We ran r2SCAN+rVV10 on Ge4S2Se5Te (P3m1) and found that its lowest q = 0 optical phonon frequency ν_opt (minus sign if imaginary) is 12.98 cm-1.

We ran HSEsol on B₂CSe (#122) and found that its calculated bandgap energy is 1.5 eV.

We ran r2SCAN+rVV10 on PdPtNi2GeSi (P4mm) and found that its DOS within ~0.4 eV of EF is 0.197 states/eV per atom and its ΔE_mix vs. P4mm Pt₂Ni₂GeSi and P4mm Pd₂Ni₂GeSi is -13.37 meV per atom.

When LuYO₃ (#155) is calculated with r2SCAN, the atomic volume is 14 Å³/atom.